Computed values

According to DFT-r2SCAN, Ga$_2$O$_3$ in P6$_1$ has a net magnetization of 0.00 μB per atom. According to r2SCAN+rVV10, Zr$_2$Sn$_2$SbTe in P4/nmm has a net magnetization of 0.00 μB per atom.